Calculated properties

## anatase-phase TiO2/GeO2 superlattice with (100) interfaces, 2/1 cation-layer stacking, stress-free
r2SCAN+rVV10 results
remark: not checked against measurements
energy relative to 0.667 anatase TiO2 + 0.333 rutile GeO2: 130.0 meV per formula unit

## surface-hydroxylated m-HfO2(-111) (2.3 OH_t and 2.3 OH_br per nm²), surface Hf atom (bonded to 6 O, and to F of the adsorbate; 1.6 Å below the adsorbate-free surface's top heavy atom) beside intact adsorbed SiMe3F, coverage 0.76 × 10¹⁴ cm⁻²
HSE06 ΔSCF on r2SCAN+rVV10 geometries results
remark: its lab check passed, but had no case like this; at best metastable, as a reacted form is lower; less sure for a transition metal in a compound
core-level Hf 4f7/2 binding-energy shift (relative to the substrate's own line): 0.39 eV

## beta-Ga2O3 (C2/m), Zn on Ga's site next to interstitial Li, in its lowest form at each charge
r2SCAN results
remark: not checked against measurements
relaxation volume (charge +2, Fermi level at the valence band top): 12.0 Å³
relaxation volume (charge +2, Fermi level at the conduction band bottom): 26.4 Å³

## interstitial H near the HfO2/GaAs(001) interface, the GaAs being Ga-terminated, 4.4 Å into the amorphous HfO2 from interface 2, the lower cation-terminated (001) face of GaAs against HfO2, bonded to 1 O at charge +1, bonded to 2 Hf at charge -1
TASK results
remark: one site in one model; one charge is only metastable; includes a wider rearrangement of the stack; the same calculation in HSE06 missed its lab check
transition level above valence band of GaAs (+1/-1): 1.57 eV

## amorphous indium gallium zinc oxide with an atomic ratio of In:Ga:Zn = 2:3:1, Ga atom (bonded to 5 O; 3.81 Å from the defect) at an O vacancy holding one H (charge +1; as H on metal; the missing O was bonded to 1 In and 2 Ga; nearest metals Ga at 1.8 Å, In at 2.2 Å, Ga at 2.5 Å, Ga at 3.4 Å and Ga at 3.8 Å)
r2SCAN results
remark: such values missed their lab check; a learned potential made the glass
quadrupole coupling C_Q of ⁷¹Ga: 22.8 MHz
field-gradient asymmetry η: 0.21

## Al7 B1 N8 (Cm), chromium substitutional on aluminum (CrAl), chemically ordered alloy, 4b site, 4 N neighbors, mean bond length 1.90 Å
DD-RSH-CAM results
remark: less sure for a partly filled d or f shell; this method missed its lab check
transition level above valence band (+2/+1): 0.65 eV
transition level below conduction band (+2/+1): 5.24 eV
transition level above valence band (+1/0): 2.50 eV
transition level below conduction band (+1/0): 3.40 eV
transition level above valence band (0/-1): 3.80 eV
transition level below conduction band (0/-1): 2.10 eV

## monoclinic zirconia (P2_1/c), lead substitutional on zirconium (PbZr), charge +1, spin 1/2, about C1 symmetry, nucleus: O with 1 Pb at 2.09 Å and 2 Zr at 2.09 to 2.14 Å, 2.73 Å from the atom with the most spin
DD-PBE0 on HSE06 geometries results
isotropic ¹⁷O hyperfine coupling a: -2.72 MHz
axial ¹⁷O hyperfine coupling b (A∥ = a + 2b): -4.70 MHz
quadrupole coupling eQVzz/h of ¹⁷O: -5.17 MHz
net spin on the atom (in its Voronoi cell): 0.025 electrons

## diamond-cubic germanium, cadmium on a lattice site (CdGe), at the measured lattice, charge 0, spin 1, about C3v symmetry, nucleus: Ge with 4 Ge at 2.41 to 2.45 Å, 2.41 Å from the atom with the most spin, mean of 3 alike
DD-PBE0 on HSE06 geometries results
remark: probably depends on the cell's size; sensitive to the k-mesh; the isotropic part lacks core polarization
isotropic ⁷³Ge hyperfine coupling a: 0.80 MHz
axial ⁷³Ge hyperfine coupling b (A∥ = a + 2b): -0.27 MHz

## c-indium oxide, defect pair of a carbon substitutional on oxygen and a tungsten substitutional on indium (CO–WIn), charge +1, on the In site with 6 O at 2.13 to 2.23 Å, atom: O with 1 W at 1.94 Å and 3 In at 2.26 to 2.39 Å, 1.9 Å from the defect
r2SCAN results
Bader charge of O (ground state): -1.23 e
change in the Bader charge of O (from the perfect crystal): 0.06 e

## Mo at the Σ9 symmetric tilt grain boundary with [1-10] tilt axis and (114) habit plane in fcc Rh, 1.23 nm² per solute atom
PBEsol results
remark: the same calculation in r2SCAN missed its lab check
segregation energy from a substitutional site in bulk Rh (negative if bound) (most stable site): -0.21 eV

## substitutional Ge on the Hf site in amorphous Hf41Si11N48, site average
r2SCAN results
remark: not checked against measurements; a learned potential made the glass
substitution energy (against bulk Ge and bulk Hf): 3.82 eV

## the reaction W(CH3)6* + H* → W(CH3)5* + CH4* on W(110)
optB88-vdW//rev-vdW-DF2 results
remark: the same calculation in rev-vdW-DF2 missed its lab check; the path may rise further; a lower path, on which other bonds change too, may exist; only an estimate, as no saddle converged; further bonds break past the saddle
activation barrier from the separately adsorbed reactants: 0.32 eV